## Y2CS (P6_3/mmc), (11-20)-oriented surface, film thickness 3.7 Å
r²SCAN+rVV10 results
remark: doubtful: it includes the strain energy of another functional's geometry
surface energy γ: 1.4 J m-2

## ordered Cd0.2Zn0.8Te (Cm), (010)-oriented surface, film thickness 8.7 Å
bond-order (force field) results
surface energy γ: 0.7 J m-2